With PBEsol+D3(BJ)-ATM, we obtain for Hf2IrAl8 (P4/mmm) a density of states within about 0.4 eV of the Fermi energy of 0.363 states/eV per atom.
Calculations on Li<sub>4</sub>CuNCl<sub>2</sub> (Immm) with EV93 (remark: doubtful) yield a m<sub>e</sub>* of 0.47 mₑ.